Computed values

| formula | space group | system | functional | remark | result |
|---|---|---|---|---|---|
| triclinic RbMgAsBr3Cl3 | P1 | - | PBEsol | - | formation energy per atom -1.34 eV/atom |
| monoclinic InAsS | P2_1/m | - | AM05 | - | volume per atom 21.9 Å³/atom |
| cubic Sc3GaN | Pm-3m | - | r²SCAN | - | unit-cell edge length a 4.369 Å; volumetric mass density 4.353 g cm⁻³; mean nearest-neighbour distance 2.365 Å |
| L12 CrNi3 | Pm-3m | - | HSE06 | doubtful: the cell isn't fully relaxed | volume per atom 11.5 Å³/atom |
| rhombohedral RbErTe2 | R-3m | in the unit cell of KErTe2 | HSE06 | - | net magnetization 0.75 μ_B/atom |
| monoclinic Ca2Mn2Ge2C | C2/m | - | r²SCAN | doubtful: the run may have ended in a false, metastable or unconverged electronic or spin state | average DOS within approximately ±0.2 eV of the Fermi level 0.469 states/eV per atom; spin polarization around the Fermi energy -8.38 %; highest spin moment of any atom 2.363 Bohr magnetons |
| orthorhombic ordered Zn0.4Cd0.6S0.2Se0.8 | Imm2 | ε_biax = -0.75% in the (001) plane | r²SCAN | without LO-TO splitting | highest phonon wavenumber at q = 0 (without LO–TO splitting) 287 cm-1 |
| tetragonal SrAgLiGe2 | I-4m2 | - | PBEsol | - | lowest zone-center optical phonon frequency (negative if imaginary) 81.90 cm-1 |
| tetragonal ordered Cs1.5Rb0.5S | P-4m2 | at 0.5 GPa | r²SCAN | without LO-TO splitting | highest phonon wavenumber at q = 0 (without LO–TO splitting) 182 cm-1 |
| monoclinic Ca2O2Br2Cl | Cm | - | PBEsol | - | calculated energy gap 0.00 eV |
| cubic HfRuRhGa | F-43m | - | HISS | - | average DOS within approximately ±0.2 eV of the Fermi level 0.034 states/eV per atom; GH 133.4 GPa; VRH Young's modulus 335.6 GPa; elastic constant C11 403.3 GPa; elastic constant C12 144.5 GPa; elastic constant C44 136.2 GPa |
| Sr4YSc7O16 | Pm | - | SevenNet-l3i5 (machine-learned potential) | - | formation energy per atom -3.33 eV/atom |